formula & symmetry & system & functional & remark & result & experiment \\
\hline
CrFeNiCu & P4mm & (110) surface, 5.2 Å film & PBE & doubtful & mean density of states in a window of roughly ±0.2 eV centred on EF 0.981 states/eV per atom; spin polarization ratio near the Fermi energy -27.91 %; highest spin magnetic moment among all atomic sites 3.070 μB & - \\
Cu2Sb-type MnAlGe & P4/nmm & - & PBEsol & - & mean density of states in a window of roughly ±0.2 eV centred on EF 0.607 states/eV per atom; spin polarization ratio near the Fermi energy -38.18 %; highest spin magnetic moment among all atomic sites 1.808 μB & ordered moment 1.7 μB (Cu2Sb type, for Mn, M(I) site) \\
WC-type VC & - & (11-20) slab, 8.4 Å thick & r2SCAN & - & mean density of states in a window of roughly ±0.2 eV centred on EF 0.626 states/eV per atom; spin polarization ratio near the Fermi energy -15.40 %; highest spin magnetic moment among all atomic sites 0.805 μB & - \\
HfTi4N5 & I4/m & (001) slab, 8.7 Å thick & PBE & - & mean density of states in a window of roughly ±0.2 eV centred on EF 0.460 states/eV per atom & - \\
CrTaO4 & Cmmm & (010) slab, 13.1 Å thick & PBEsol & - & mean density of states in a window of roughly ±0.2 eV centred on EF 0.146 states/eV per atom; spin polarization ratio near the Fermi energy 99.92 % & - \\
GeSb & Fm-3m & (001) slab, 14.3 Å thick & LDA & - & mean density of states in a window of roughly ±0.2 eV centred on EF 0.442 states/eV per atom & - \\
hexagonal PtSn & - & - & r2SCAN & - & mean density of states in a window of roughly ±0.2 eV centred on EF 0.340 states/eV per atom; mean carrier speed at the Fermi energy 10.38 10⁵ m/s & - \\
L10-ordered MnGa & - & (101) slab, 13.1 Å thick & PBE & - & mean density of states in a window of roughly ±0.2 eV centred on EF 0.584 states/eV per atom; spin polarization ratio near the Fermi energy -32.15 %; highest spin magnetic moment among all atomic sites 2.984 μB & - \\
PtCo2Si6 & Immm & (001) slab, 17.3 Å thick & PBE & - & mean density of states in a window of roughly ±0.2 eV centred on EF 0.392 states/eV per atom & - \\
NiGe & - & (100) thin film, roughly 8 Å in thickness, outermost Ge sites occupied by Si & PBEsol & - & mean density of states in a window of roughly ±0.2 eV centred on EF 0.539 states/eV per atom & - \\
orthorhombic TiNiSi & Pnma & (100) surface, 6.2 Å film & PBE & - & mean density of states in a window of roughly ±0.2 eV centred on EF 0.826 states/eV per atom & - \\
HfTa2O6 & I4/mmm & (100) slab, 7.1 Å thick & PBEsol & doubtful & mean density of states in a window of roughly ±0.2 eV centred on EF 0.170 states/eV per atom & - \\
LiSc2Ga2 & P4/mbm & - & rev-vdW-DF2 & - & mean density of states in a window of roughly ±0.2 eV centred on EF 0.752 states/eV per atom & - \\
PtSn4-type IrSn4 & - & - & PBE & doubtful & mean density of states in a window of roughly ±0.2 eV centred on EF 0.431 states/eV per atom & - \\
KHg2 & Imma & - & r2SCAN & - & mean density of states in a window of roughly ±0.2 eV centred on EF 0.504 states/eV per atom & - \\
Nb2WCN2 & Amm2 & (010) surface, 5.9 Å film & PBEsol & - & mean density of states in a window of roughly ±0.2 eV centred on EF 0.522 states/eV per atom & - \\